Simulation summary

Eu3LiSiO4Cl3 (Pmna) | DFT (r2SCAN) | energy separation between the spin-up and spin-down valence band maxima 4.46 eV | opposite-spin CBM relative to the overall CBM 0.39 eV
SnV3O8 (Cm) | r2SCAN+U | energy separation between the spin-up and spin-down valence band maxima 1.97 eV | opposite-spin CBM relative to the overall CBM 1.21 eV
Mo6Fe4Ca3O24 (P-1) | r2SCAN+U | energy separation between the spin-up and spin-down valence band maxima 1.44 eV | opposite-spin CBM relative to the overall CBM 0.01 eV
Y2CoS2O14Te2 (P-1) | r2SCAN+U | energy separation between the spin-up and spin-down valence band maxima 0.14 eV | opposite-spin CBM relative to the overall CBM 0.39 eV
CrGdF6 (R-3) | r2SCAN+U | energy separation between the spin-up and spin-down valence band maxima 1.88 eV | opposite-spin CBM relative to the overall CBM 0.84 eV
Yb(HF)(BF4)2F (P21/m) | DFT (r2SCAN) | energy separation between the spin-up and spin-down valence band maxima 0.73 eV | opposite-spin CBM relative to the overall CBM 7.30 eV
BaAgZnF6 (C2) | DFT (r2SCAN) | energy separation between the spin-up and spin-down valence band maxima 0.20 eV | opposite-spin CBM relative to the overall CBM 3.43 eV
FeVP2O8 (P1) | r2SCAN+U | energy separation between the spin-up and spin-down valence band maxima 1.27 eV | opposite-spin CBM relative to the overall CBM 0.03 eV
RuAgNaF6 (P-31c) | DFT (r2SCAN) | energy separation between the spin-up and spin-down valence band maxima 0.51 eV | opposite-spin CBM relative to the overall CBM 1.61 eV
Ti3K5F14 (P4/mnc) | r2SCAN+U | energy separation between the spin-up and spin-down valence band maxima 4.44 eV | opposite-spin CBM relative to the overall CBM 0.69 eV
FeK4P2S8 (P-1) | r2SCAN+rVV10 | energy separation between the spin-up and spin-down valence band maxima 0.66 eV | opposite-spin CBM relative to the overall CBM 0.54 eV
Co3Ag2F8 (C2/m) | r2SCAN+U | energy separation between the spin-up and spin-down valence band maxima 0.16 eV | opposite-spin CBM relative to the overall CBM 0.15 eV
VLi3Cl6 (C2) | r2SCAN+U | energy separation between the spin-up and spin-down valence band maxima 0.92 eV | opposite-spin CBM relative to the overall CBM 1.24 eV
Cr12Ga2Zn3S24 (I-4m2) | DFT (r2SCAN) | energy separation between the spin-up and spin-down valence band maxima 0.34 eV | opposite-spin CBM relative to the overall CBM 0.33 eV
C6H10CuN8O6 (P-1) | r2SCAN+rVV10 | energy separation between the spin-up and spin-down valence band maxima 1.25 eV | opposite-spin CBM relative to the overall CBM 1.86 eV
C15H11CuN11 (P-1) | r2SCAN+rVV10 | energy separation between the spin-up and spin-down valence band maxima 0.01 eV | opposite-spin CBM relative to the overall CBM 0.63 eV